First-principles data

r²SCAN+rVV10 run on F-terminated m-ZrO2(-111) (18.0 F nm⁻²), etch step *ZrF5 + *O + HF(g) + H2O(g) → *ZrF5-F + *O-H + H2O(g) (HF splitting its H-F bond over ZrF5 and O, with H2O as the proton's relay), 1.33 nm² cell (remark: not checked against measurements; other bonds change too; the product isn't quite the equation's; the surface is metastable, as it has a lower form) finished: reaction energy at infinite separation of both reactants and products = -0.01 eV
HSE06-D3(BJ)//r²SCAN+rVV10 run on OH-terminated amorphous SiO2 (4.1 OH nm⁻²), reaction iPrOH → OiPr* + H* (by O-H scission, opening one of the surface's Si-O bonds; iPrOH = isopropanol), 1.45 nm² cell (remark: not checked against measurements; one patch of a glass that a learned potential made; the slab has a lower form) finished: reaction energy with the products still adsorbed, referenced to the separated reactants = -0.81 eV
optB88-vdW//rev-vdW-DF2 run on reaction Ir(C2H4)2(acac)* + O* → Ir(C2H4)2* + CH3C(O)2CHC(CH3)O* on Ir(111), acac: acetylacetonate (remark: this method puts whole depositions too far uphill) finished: energy of reaction with all species adsorbed separately = -0.28 eV
optB88-vdW//r²SCAN+rVV10 run on Cu2O(100) with a bridging OH density of 5.6 nm⁻², as a model of the native oxide on Cu, reaction O-H* + MoCl5 → O-MoCl4* + HCl at a full inhibitor layer of bis(dimethylamino)dimethylsilane (bound by SiMe2(NMe2)2 + H* → SiC4H12N* + C2H7N; 1.4 per nm²), 1.43 nm² cell (remark: not checked against measurements) finished: reaction energy with the products still adsorbed, referenced to the separated reactants = -1.94 eV, reaction energy including product desorption, relative to the separated reactants = -1.45 eV
r²SCAN+rVV10//rev-vdW-DF2 run on reaction Rh(cod)* → Rh* + cod* on Rh(211), cod: 1,5-cyclooctadiene (remark: this method puts whole depositions too far uphill; the slab's lower magnetic state isn't used) finished: energy of reaction with all species adsorbed separately = 0.16 eV
rev-vdW-DF2 run on reaction SiOCH(CH2N(CH3)2)(CH3)* → dmap* + Si* on Ni-terminated δ-Ni2Si(100) (axes b < a < c), dmap: 1-dimethylamino-2-propoxide (remark: not checked against measurements; the surface itself rearranges) finished: energy of reaction with all species adsorbed separately = 0.22 eV
r²SCAN+rVV10 run on OH-terminated amorphous HfO2 (6.7 OH nm⁻²), reaction O-H* + SiMe2(nBu)(NMe2) → O-SiMe2(nBu)* + HNMe2 (SiMe2(nBu)(NMe2) = butyl(dimethylamino)dimethylsilane), 1.19 nm² cell (remark: not checked against measurements; one patch of a glass that a learned potential made) finished: reaction energy with the products still adsorbed, referenced to the separated reactants = -2.01 eV, reaction energy including product desorption, relative to the separated reactants = -1.16 eV, energy required to desorb the gaseous product = 0.85 eV
r²SCAN+rVV10//rev-vdW-DF2 run on the reaction Al(CH3CH(CH2)CH3)(acac)* → Al(acac)* + CH3CH(CH2)CH3* on Al/Co-terminated CoAl(110), acac: acetylacetonate (remark: this method puts whole depositions too far uphill; the program warned about an electronic state; the slab's lower magnetic state isn't used) finished: energy of reaction with all species adsorbed separately = 0.14 eV
RPBE//rev-vdW-DF2 run on reaction Co(iPr-amd)* → Co* + iPr-amd* on Si-terminated CoSi2(111), iPr-amd: N,N'-diisopropylacetamidinate (remark: this method puts whole depositions too far uphill) finished: energy of reaction with all species adsorbed separately = 0.81 eV
rev-vdW-DF2//r²SCAN+rVV10 run on bare Mo(110), reaction Ru(tmm)(CO)3 → Ru(tmm)(CO)2* + CO* (Ru(tmm)(CO)3 = tricarbonyl(trimethylenemethane)ruthenium) at a full inhibitor layer of butanal (bound by butanal → C4H7O* + ½ H2; 5.9 per nm²), less one molecule per cell,, 1.54 nm² cell (remark: not checked against measurements; a spectator ligand has slipped on or left its metal; the inhibitors move aside, over an unknown barrier) finished: reaction energy with the products still adsorbed, referenced to the separated reactants = 0.44 eV
r²SCAN+rVV10//rev-vdW-DF2 run on elementary step SiH3Br* → SiH2Br* + H* on the Si-terminated (210) surface of TiSi (cell with b < c < a) (remark: not checked against measurements) finished: energy of reaction with all species adsorbed separately = 0.06 eV
ωB97M-V//r²SCAN+rVV10 run on a-Si3N4 surface bearing 4.3 NH2 groups and 4.3 NH groups per nm², reaction N-H* + Ru(cymene)(chd) → N-Ru(cymene)(chd·H)* (Ru(cymene)(chd) = (1,3-cyclohexadiene)(p-cymene)ruthenium) at a full inhibitor layer of acetic acid (bound by AcOH + NH2* → C2H3O2* + NH3; 4.3 per nm²), less one molecule per cell,, 1.16 nm² cell (remark: not checked against measurements; a spectator ligand has slipped on or left its metal; its edge-sharing tetrahedra may be unusually reactive; one patch of a glass that a learned potential made; the slab has a lower form) finished: reaction energy with the products still adsorbed, referenced to the separated reactants = 0.17 eV
rev-vdW-DF2 run on SiFN(CH3)2* → N(CH3)2* + SiF* on Si-terminated PtSi(011) (b < a < c) (remark: not checked against measurements) finished: energy of reaction with all species adsorbed separately = 0.07 eV
RPBE//r²SCAN+rVV10 run on clean Pt(111), reaction MoCp2H2 → MoH(C5H5)2* + H* (MoCp2H2 = bis(cyclopentadienyl)dihydridomolybdenum), 1.07 nm² cell (remark: not checked against measurements; its electronic state is in doubt) finished: reaction energy with the products still adsorbed, referenced to the separated reactants = -0.13 eV
r²SCAN+rVV10//rev-vdW-DF2 run on splitting of chemisorbed AlH(CH3)2I into adsorbed AlH(CH3)2 and an iodine adatom on Al-terminated Al3Ti(110) (remark: this method puts whole depositions too far uphill; a bond is so stretched that an adsorbate may be little more than its pieces) finished: energy of reaction with all species adsorbed separately = -0.07 eV
rev-vdW-DF2 run on reaction Sc(acac)* → Sc* + acac* on Sc/Si-terminated ScSi(010) (axes c < a < b), acac: acetylacetonate (remark: this method puts whole depositions too far uphill; the program warned about an electronic state) finished: energy of reaction with all species adsorbed separately = 2.23 eV